formula  symmetry  system  method  energy relative to the unstrained structure [meV atom⁻¹]  direction-averaged in-plane stress σip (positive for tension) [GPa]
RuGa2  Fddd, no. 70  (100)-plane biaxial strain: -1%  DFT (PBEsol)  3.369  -3.957